hydrogen interstitial (H_i) in amorphous Ga-Zn oxide with Ga:Zn = 1:1 by HSE06 (relaxed in HSE06) (remark: a learned potential made the glass; probably too shallow; leaves out levels buried in the valence band) → standard deviation across sites of the occupied Kohn–Sham hydrogen level, in the -1 charge state 0.23 eV